Calculated properties

According to HSE06 ΔSCF on r2SCAN+rVV10 geometries, a C atom (in C2H7GaN; bonded to 3 H and C) of the adsorbed product of the step O-GaEt2* + NH3 → O-GaEt(NH2)* + C2H6 (earlier: GaEt3 binds at O-H and loses Et as C2H6) on α-cristobalite SiO2(101) with 4.9 single silanols per nm² (coverage 0.61 per nm²) (remark: not checked against measurements; the product may have lower forms) has a C 1s chemical shift ΔEb against C with 3 H and one C as neighbours in triethylgallium vapour of 0.00 eV.
According to rev-vdW-DF2, SiHCl2 on O-precovered (12.3 O/nm²) Ru/Si-terminated CsCl-type RuSi(110) (supercell area of 0.97 nm²) (remark: this method missed its lab check on clean surfaces; the surface itself rearranges; the layer rearranges into a lower form than its reference; the search may have missed a lower arrangement of the layer; may include a further rebuilding of the surface) has a reaction energy to form it from the gases HCl, SiH4 and H2 of -1.69 eV and an E_ads − E_ads(clean surface), positive if weaker of 1.42 eV.